First-principles data

Crystal & Symmetry & Method & Elastic modulus C$_{44}$ [GPa] & ν$_{VRH}$ & Longitudinal wave velocity of the polycrystalline aggregate [km s⁻¹] & S-wave velocity of the polycrystalline material [km s⁻¹] & Elastic-constant Debye temperature T$_{D}$ [K] \\
\hline
TiMo2B6 & R-3m & SevenNet-l3i5 (machine-learned potential) & 66.42 & 0.362 & 7.933 & 3.694 & 601.6 \\